First-principles data

crystal  symmetry  case  functional  remark  result
zinc-blende GaP  -  pair made of a sulfur atom occupying a phosphorus lattice site and a vacant gallium site, charge -2, atom: P with 3 Ga at 2.31 to 2.32 Å, 2.1 Å from the defect  r2SCAN ΔSCF  such values missed their lab check, which had only other elements; one k-point can split like atoms by about 0.3 eV  P 2p XPS chemical shift relative to the defect-free host -1.41 eV; P 2p initial-state CLS vs. defect-free bulk -1.42 eV; ΔE$_B$(P 2p) due to final-state effects (vs. the pristine host) 0.01 eV
HfSiO$_4$  I4$_1$/amd, no. 141  pair made of a fluorine atom occupying an oxygen lattice site and a phosphorus atom occupying a silicon lattice site, charge 0, atom: P with 3 O at 1.57 to 1.59 Å and 1 Si at 2.33 Å, part of the defect  PBEsol ΔSCF on r2SCAN geometries  such values missed their lab check, which had only other elements  P 2p core-level binding energy shift relative to substitutional P on the Si site in charge state +1 -2.31 eV
zinc-blende InP  -  pair made of a beryllium atom occupying an indium lattice site and an interstitial hydrogen atom, charge 0, atom: P with 1 H at 1.42 Å and 3 In at 2.57 Å, 1.4 Å from the defect  PBEsol ΔSCF on r2SCAN geometries  such values missed their lab check, which had only other elements; one k-point can split like atoms by about 0.3 eV  P 2p XPS chemical shift relative to the defect-free host 0.50 eV